Computed values

Formula	System	Method	Remark	Result
Si(100)-(2×1), with one H on each dimer atom	etch step (*Si)2(*SiH)CH + HCl(g) → (*Si)(*SiH)CH2 + *SiCl (HCl breaking the C-Si back bond; C in place of the reacting Si atom), 1.18 nm² cell	RPBE//r2SCAN+rVV10	r2SCAN+rVV10 missed its lab check on barriers	Ea (from the adsorbed state) 1.47 eV; transition-state energy relative to the separated reactants 1.60 eV; backward barrier 1.26 eV; overall forward barrier (maximum energy rise between any two states in reaction order) 1.60 eV
hydroxylated (101) surface of α-cristobalite SiO2, 4.9 OH nm⁻², all single silanols	reaction O-SiMe2(NMe2)* + H2O + H2O → O-SiMe2(OH)* + HNMe2 + H2O (co-reactant's ligand exchange; following O-H* + SiMe2(NMe2)2 → O-SiMe2(NMe2)* + HNMe2; the grafted Si is bonded to one O of the surface), cell cross-section 1.63 nm² parallel to the surface	RPBE//r2SCAN+rVV10	r2SCAN+rVV10 missed its lab check on barriers	Ea from the adsorbed state 0.93 eV; transition-state energy relative to the separated reactants 0.69 eV; ΔE‡_rev (adsorbed products) 1.61 eV; ΔE‡_overall, largest rise from any state to a subsequent one, desorption step included 0.93 eV
β-Si3N4(0001) with 6.0 NH2 and 6.0 NH per nm²	reaction N-H* + SiMe(NMe2)3 → N-SiMe(NMe2)2* + HNMe2 (first ligand exchange), 1.50 nm² cell	ωB97M-V//r2SCAN+rVV10	r2SCAN+rVV10 missed its lab check on barriers	Ea from the adsorbed state 2.06 eV; transition-state energy relative to the separated reactants 1.36 eV; ΔE‡_rev (adsorbed products) 2.17 eV; ΔE‡_overall, largest rise from any state to a subsequent one, desorption step included 2.06 eV
otherwise clean Si0.5Ge0.5(001)-(2×1) strained to the Si lattice constant (−2.0%)	reaction SiH2* → SiH* + H* (decomposition of an adsorbed fragment; the group's H moves to a surface Ge atom that is bonded to its site) bridging neighbouring atoms of two dimers in one row (Si and Si), cell cross-section 2.36 nm² parallel to the surface	RPBE//r2SCAN+rVV10	r2SCAN+rVV10 missed its lab check on barriers; one random arrangement of the alloy; the reference surface relaxed to a lower form	activation energy 1.17 eV; reverse activation barrier Ea(rev) 0.61 eV
a-Al2O3 with an OH site density of 7.2 sites/nm²	reaction Hf(OtBu)4 → Hf(OtBu)3* + OtBu* (Hf(OtBu)4 = tetrakis(tert-butoxo)hafnium), cell footprint 2.22 nm²	rev-vdW-DF2//r2SCAN+rVV10	r2SCAN+rVV10 missed its lab check on barriers; includes a surface proton's move; one patch of a glass that a learned potential made; the saddle may be that of another motion; the slab has a lower form	activation barrier relative to the adsorbed state 0.92 eV